DFT results

According to r2SCAN, Sr3Al2O6 (I4/mmm) (+1.6% biaxial strain in the (001) plane) (remark: without LO-TO splitting) has a highest Γ-point phonon frequency of 753 cm-1.